We ran rev-vdW-DF2 on the band of the symmetric N-C stretch of CH3 bonded to N (3 modes per cell) at the reacting site after the step O-SiMe3* + Sn(NMe2)4 → O-Sn(NMe2)3* + SiMe3(NMe2) (earlier: SiMe3(NMe2) binds at O-H and loses NMe2 as HNMe2) on hydroxylated α-cristobalite SiO2(101) (single silanols, 4.9 OH/nm²) (1.6 nm² supercell) (remark: the product may have lower forms) and found that its mean length of the stretching bonds is 1.467 Å.
When a scandium substitutional on silicon next to a vanadium substitutional on silicon in 4H-silicon carbide (Si_k–Si_k site pair, M(q = -1) = 1 μ_B, M(q = -2) = 2 μ_B) is calculated with HISS + one-dimensional multiphonon theory with HSE06 coupling (remark: the pair isn't bound at some charges; such values missed their lab check badly, and real capture can be far faster), the direct multiphonon capture cross-section at 300 K (electron capture at charge -1) is 1.3e-18 cm².